Calculations on a near-interface Si dangling bond with two Si and one Ge back-bonds in the HfO₂/SiO₂/Si-strained Si₀.₅Ge₀.₅(001) stack (0.6 Å into the Si0.5Ge0.5 from interface 4, the lower (001) face of Si0.5Ge0.5 against SiO2, total charge +1, reaction: Si-H + H on an anion → bare Si + H2) with r²SCAN + harmonic transition-state theory (remark: one path at one site in one model; only H's modes are counted; no tunnelling; the same calculation in HSE06 missed its lab check) yield a kinetic isotope effect on the reverse rate, hydrogen over deuterium (at 125 °C) of 1.9 and a kinetic isotope effect on the reverse rate, hydrogen over deuterium (at 400 °C) of 1.9.
With RPBE on r²SCAN geometries, we obtain for calcium diffusion via vacancies in AlNi [Pm3̄m] (starting from Ca on Ni's site and a vacancy of Ni, whose lowest pair has Ca moved to Al's site, rich limits set by the pure elements or spontaneous vacancies, ignoring other compounds) (remark: the same calculation in r2SCAN missed its lab check; may not be converged with the cell's size; an upper bound; diffusion in real samples may be far faster) an activation energy of diffusion with equilibrium vacancies (Ni-rich) of 3.29 eV and an activation energy of diffusion with equilibrium vacancies (Al-rich) of 2.25 eV.
With HSE06-D3(BJ)//r²SCAN+rVV10, we obtain for the etch step (*Si)(*SiH)SiCl2 + HCl(g) → (*Si)SiCl3 + *SiH2 (HCl breaking the Si-Si chain bond; once the site has reacted with 1 HCl) on Si(110) with a monolayer of H (one on each outermost Si atom) (1.25 nm² cell) (remark: r2SCAN+rVV10 missed its lab check on barriers) an activation barrier (from the adsorbed state) of 1.79 eV.
With r²SCAN ΔSCF on r²SCAN+rVV10 geometries, we obtain for an O atom (in Cl3MoO; bonded to Mo) of the adsorbed product of the step MoOCl4 → MoOCl3* + Cl* on bare Rh(111) (coverage 1.01 per nm²) (remark: its lab check passed, but had no case like this; the product may have lower forms) a core-level O 1s binding energy (from the Fermi level, calibrated to one measured line) of 529.83 eV.
With DD-PBE0 on HSE06 geometries, we obtain for Os on Zr's site in monoclinic ZrO2 [P21/c] (charge +1, spin 3/2, about C1 symmetry) a net spin on all the O atoms of 0.85 electrons, a net spin on all the Os atoms of 2.09 electrons and a net spin on all the Zr atoms of 0.06 electrons.
Calculations on an isolated slab with 6 metal-atom layers built from bulk antipolar Pbca Hf₀.₅Zr₀.₅O₂ in the (001) orientation (indexed on a 10.0 × 5.2 × 5.1 Å cell, Hf and Zr in alternate planes, bare, doped with 2 Gd for Hf and 1 O vacancy per 53 Å² cell, dopants in the second cation layer) with one-shot HSE06 on r²SCAN+rVV10 orbitals and geometries (remark: not checked against measurements; includes a lasting rearrangement of the host) yield a solution energy (taking up bixbyite Gd2O3 and giving off monoclinic HfO2) of -0.388 eV per Gd.
Calculations on the aqueous-phase reaction of H2O with Si(SiH₃)(OH)₂-SiH₃ (Si cluster model) that breaks the Si-Si bond (no further explicit waters, etchant at 1 mol/L, direct path with no adduct) with DLPNO-CCSD(T)/CBS//B3LYP-D4 plus ωB97M-V/SMD solvation (remark: this method missed its lab check; the change with temperature is unreliable) yield a log10 of the Eyring rate per bond in s⁻¹ (80 °C, in pure water) of -9.8 and a log10 of the Eyring rate per bond in s⁻¹ (160 °C, in pure water) of -6.5.
With ωB97M-V//ωB97X-D3(BJ), we obtain for the gas-phase silylation MoHCp(CO)3 + SiH4 → MoH(SiH3)(CO)3 + CpH (remark: not checked against measurements; a species has a lower, rearranged form; an atom bridges the metal and another atom in the product) a reaction enthalpy at 298 K of 251.8 kJ/mol, a Gibbs energy of reaction at 100 °C and 1 bar of 235.5 kJ/mol, a Gibbs energy of reaction at 200 °C and 1 bar of 231.0 kJ/mol, a Gibbs energy of reaction at 300 °C and 1 bar of 226.5 kJ/mol and a Gibbs energy of reaction at 400 °C and 1 bar of 222.0 kJ/mol.
With PBE0-D3(BJ)/SMD//B3LYP-D4 with no outer waters, we obtain for the reaction of [Hf(C₂O₄)₂(OH)₂(H₂O)]²⁻ with C₂H₂O₄ in water to give [Hf(C₂O₄)₃(H₂O)₂]²⁻ and H₂O (ligand, in any protonation state: oxalate) (remark: not checked against measurements, and ωB97M-V/SMD's mean absolute error on binding constants is 9.3 log units) a log10 of the equilibrium constant at 25 °C of 13.7.
Calculations on a gain peak (mostly the scissor of BH2 bonded to Ge) in the infrared difference spectrum (after less before, reacting groups only, field normal to the surface, 20 cm-1 line width) of the step BH3(g) → BH2* + H* (at two bonded surface atoms (bare Ge and bare Ge)) on Ge(110) covered with hydrogen except at the reacting site (1.4 nm² cell) with r²SCAN+rVV10 (remark: the product may have lower forms) yield a harmonic wavenumber of 1117 cm-1.
Calculations on V_Si near the interface of ZrO₂-capped SiO₂ on Si(001) (1.7 Å into the Si from interface 1, the upper (001) face of Si against SiO2, at a site bonded to 4 Si, Fermi level at the VBM of Si, against Si) with HSE06 (remark: one site in one model; the defect moves or rebonds away from this site; not checked against measurements) yield a formation energy (charge +2) of 3.17 eV.
With r²SCAN+rVV10, we obtain for a free-standing (-111) film of 6 cation layers cut from monoclinic (P21/c) Hf0.5Zr0.5O2 (Hf and Zr in alternate planes, 2×1 cell, bare, doped with 1 Si for Hf per 88 Å² cell, dopants in the second cation layer) (remark: not checked against measurements) a mean change on doping in the bond vectors of cation layer 1 (counted from the face near the dopants) of 0.11 Å, a mean change on doping in the bond vectors of cation layer 2 (counted from the face near the dopants) of 0.23 Å, a mean change on doping in the bond vectors of cation layer 3 (counted from the face near the dopants) of 0.10 Å, a mean change on doping in the bond vectors of cation layer 4 (counted from the face near the dopants) of 0.03 Å, a mean change on doping in the bond vectors of cation layer 5 (counted from the face near the dopants) of 0.01 Å and a mean change on doping in the bond vectors of cation layer 6 (counted from the face near the dopants) of 0.00 Å.
With HSE06, we obtain for the V_B-C_B associate in h-BN [P6₃/mmc] (at the measured lattice, charge -1, Cs symmetry, local vibrational mode: the only one, mainly a stretch of N-C) a harmonic wavenumber of 1691 cm-1.
With ωB97M-V//ωB97X-D3(BJ), we obtain for the homogeneous gas-phase protolytic reaction between WOF₄ and CH₃CH₂OH producing WO(CH₃CH₂O)F₃ and HF a Eckart tunneling factor at the highest transition state (100 °C) of 1, a Eckart tunneling factor at the highest transition state (200 °C) of 1, a Eckart tunneling factor at the highest transition state (300 °C) of 1 and a Eckart tunneling factor at the highest transition state (400 °C) of 1.
Calculations on an O vacancy near the interface of the (001) face of monoclinic HfO₂ on amorphous SiO₂ (0.8 Å into the monoclinic HfO2 from interface 2, total charge 0, reaction: among the atoms of the O vacancy + H2, a step that forms Hf-H) with r²SCAN+rVV10 (remark: one path at one site in one model; the start was held apart, and is no minimum; not checked against measurements) yield a reaction energy (final less initial state) of -1.66 eV.
Calculations on the band of the antisymmetric Al-O stretch of O bonded to two Al and Hf (mixed with the skeletal bend at Hf bonded to Cl and three O; 3 modes per cell) at the reacting site after the step O-H* + (O)2HfCl2* → (O)3HfCl* + HCl (earlier: HfCl4 binds at O-H and loses Cl as HCl, then the grafted group loses Cl as HCl to another O-H) on hydroxylated alpha-Al₂O₃ (0001) carrying 15.3 × 10¹⁴ bridging OH/cm² (1.4 nm² cell) with r²SCAN+rVV10 (remark: such values missed their lab check in r2SCAN+rVV10; the product may have lower forms; less sure, as it couples to atoms that were held) yield a harmonic wavenumber of the band's lowest mode of 618 cm-1 and a harmonic wavenumber of the band's highest mode of 669 cm-1.
Calculations on an O atom (neighbours In at 2.05 Å (which has 5 O), In at 2.11 Å (5 O), In at 2.12 Å (6 O)) in amorphous In-Ga-Zn oxide (In:Ga:Zn = 10:1:1) (defect-free, quenched sample 7, 1 eV broadening, energy scale calibrated to ZnO's measured peak) with r²SCAN with half a core hole (remark: such values missed their lab check; a learned potential made the glass) yield an onset of the O K-edge absorption (where the cross-section reaches 0.25 Mb) of 530.64 eV, a centroid of the O K-edge absorption (over 528 to 548 eV) of 538.35 eV, a peak energy of the O K-edge absorption (1st of 3 peaks) of 534.0 eV, a peak energy of the O K-edge absorption (2nd of 3 peaks) of 539.8 eV and a peak energy of the O K-edge absorption (3rd of 3 peaks) of 543.1 eV.
With HSE06, we obtain for the Fᵢ-Ba_Hf associate in monoclinic HfO₂ (in its lowest form at each charge) (remark: not checked against measurements) a relaxation volume (charge -1, Fermi level at the valence band top) of 18.5 Å³, a relaxation volume (charge -1, Fermi level at the conduction band bottom) of 18.4 Å³, a slope of the formation energy with tensile biaxial strain in the (001) plane (charge -1, Fermi level at the valence band top) of -470 meV/% and a slope of the formation energy with tensile strain under uniaxial stress along [100] (charge -1, Fermi level at the valence band top) of -126 meV/%.
With r²SCAN+rVV10, we obtain for a Cl atom (bonded to Si of the surface) of reacted Si2Cl6 (split into Cl5Si2 (on Ge) and Cl (on Si)) on adsorbate-free (100) surface of Si₀.₅Ge₀.₅ with p(2×2)-ordered tilted dimers (coverage 0.82 per nm²) (remark: one random arrangement of the alloy; other products may be lower) a bond length Cl-Si (to the surface) of 2.08 Å and a height above the adsorbate-free surface's top heavy atom of 1.5 Å.
With r²SCAN ΔSCF, we obtain for the point defect Feᵢ in 4H-SiC [P6₃mc] (4H polytype, charge +2, atom: C with 4 Si at 1.92 to 1.95 Å and 1 Fe at 2.18 Å, 2.2 Å from the defect) (remark: such values missed their lab check) a core-level C 1s binding-energy shift (relative to the same site in the perfect crystal) of 1.46 eV, a core-level C 1s binding-energy shift (relative to the mean over C's sites in the perfect crystal) of 1.48 eV, an initial-state part of the C 1s shift (relative to the same site in the perfect crystal) of 1.66 eV and a final-state (screening) part of the C 1s shift (relative to the same site in the perfect crystal) of -0.20 eV.
Calculations on the reaction Al(iPr-amd)Cl* → Al(iPr-amd)* + Cl* on Al/Cu-terminated θ-CuAl2(101) (iPr-amd: N,N'-diisopropylacetamidinate) with harmonic transition-state theory on RPBE//rev-vdW-DF2 yield a log10 of the forward rate constant in s⁻¹ (200 °C) of 13.0, a log10 of the forward rate constant in s⁻¹ (300 °C) of 13.1, a log10 of the forward rate constant in s⁻¹ (400 °C) of 13.1 and a log10 of the backward rate constant in s⁻¹ (300 °C, per site at unit coverages) of 10.3.
Calculations on the Ge_Si-C_Si associate in alpha-quartz SiO₂ [P3₂21] (net spin 0 μB at charge 0 and 1 μB at charge -1) with HSE06 (remark: one charge is never the lowest (negative U); one vibration describes it poorly; from an extrapolated curve; such barriers missed their lab check, and real ones can be far lower) yield a classical capture barrier from the configuration-coordinate curves (electron capture at charge 0) of 0.24 eV, a Marcus capture barrier (electron capture at charge 0) of 0.20 eV and a Marcus capture barrier (hole capture at charge -1) of 1.80 eV.
With rev-vdW-DF2, we obtain for parallel (P) GaSe-type InS on SnSe₂, stacked AbC AbbA from bottom to top (sites lettered from the bottom, anions in capitals, strained to a common lattice) (remark: not checked against measurements) a valence band maximum relative to the vacuum above of -6.201 eV and a conduction band minimum relative to the vacuum above of -5.472 eV.
With HSE06, we obtain for Na on Mg's site next to a vacancy of Mg in MgO [Fm-3m] (charge -1, spin 1, about C2v symmetry, nucleus: Na with 6 O at 2.21 to 2.25 Å, part of the defect, 2.25 Å from the atom with the most spin) (remark: the isotropic part lacks core polarization) an isotropic ²³Na hyperfine coupling a of -3.04 MHz and an axial ²³Na hyperfine coupling b (A∥ = a + 2b) of -0.75 MHz.
Calculations on an O atom (neighbours Ga at 1.88 Å (which has 4 O), Ga at 1.90 Å (4 O), In at 2.12 Å (6 O)) in amorphous In-Ga-Zn oxide (In:Ga:Zn = 2:2:1) (defect-free, quenched sample 7, 1 eV broadening, energy scale calibrated to ZnO's measured peak) with LAK with a full core hole on r²SCAN geometries (remark: not checked against measurements; a learned potential made the glass) yield a peak cross-section of the O K-edge absorption (1st of 3 peaks) of 1.20 Mb, a peak cross-section of the O K-edge absorption (2nd of 3 peaks) of 0.94 Mb and a peak cross-section of the O K-edge absorption (3rd of 3 peaks) of 0.35 Mb.
Calculations on one HF molecule in amorphous As2Se3 (at one cell's lowest site, centred 3.04 Å from the nearest atom of the undisturbed glass, closest contact H to Se 2.23 Å) with PBE0-D3(BJ) on r²SCAN+rVV10 geometries (remark: not checked against measurements; a learned potential made the glass) yield a solution energy (from the free gas, negative if bound) of -0.45 eV.
Calculations on a surface O atom (bonded to H and 3 La; 0.5 Å above the adsorbate-free surface's top heavy atom) beside reacted H2S (split into SH (on La) and H (on O)) on bare hexagonal La2O3(0001) (coverage 0.83 per nm²) with r²SCAN ΔSCF on r²SCAN+rVV10 geometries (remark: its lab check passed, but had no case like this; other products may be lower; a little less sure, as it converged slowly) yield a core-level O 1s binding energy (from the vacuum level of the adsorbate-free surface, calibrated to one measured line) of 536.05 eV.
Calculations on beryllium diffusion via vacancies in AlTi₂N [P6₃/mmc] (on Al's site, paired with a vacancy of Al) with optB86b-vdW on r²SCAN geometries (remark: not checked against measurements; activation energies built on it missed their lab check) yield a migration barrier (within the (001) plane) of 0.75 eV and a top of the highest hop in which the guest moves (above the lowest guest-vacancy pair) of 0.70 eV.
With rev-vdW-DF2, we obtain for Ni(PF3) adsorbed on Ni-terminated δ-Ni2Si(100) (axes b < a < c) precovered with 15.3 Si per nm² (1.05 nm² cell) a shortest bond from adsorbate Ni to surface Si of 2.17 Å, a Ni-P bond length within the adsorbate of 2.08 Å and a F-P bond length within the adsorbate of 1.58 Å.
Calculations on a C atom (in C4H9O; bonded to 3 H and C; one of 3 alike) of the adsorbed product of the step OH* + tBuOH → OtBu* + H2O on ZnO(0001) (wurtzite, hydroxylated, 5.6 bridging OH/nm²) (coverage 0.92 per nm²) with PBEsol ΔSCF on r²SCAN+rVV10 geometries (remark: the slab has an unscreened polarization field; the slab's own field lowers the top's lines by roughly 0.2 eV against the substrate's; the product may have lower forms) yield a core-level C 1s binding energy (from the vacuum level of the adsorbate-free surface, calibrated to one measured line) of 288.38 eV.
Calculations on SiH₃(NiPr₂) adsorbed on bare rutile-phase TiO₂(110) (coverage 0.87 per nm², intact) with r²SCAN+rVV10 (remark: at best metastable, as a reacted form is lower in r2SCAN+rVV10) yield a deformation energy of the surface of 0.09 eV, a deformation energy of the adsorbate of 0.09 eV, an interaction energy of the deformed adsorbate and surface of -1.19 eV and a nonlocal dispersion term of the adsorption energy of -0.52 eV.
With r²SCAN+rVV10, we obtain for one Mn atom adsorbed on the Cu(111) slab with an applied equibiaxial tensile strain of 1.5% (remark: this method missed its lab check on metal adatoms) an adsorption energy from the free atom (negative if bound) of -2.741 eV.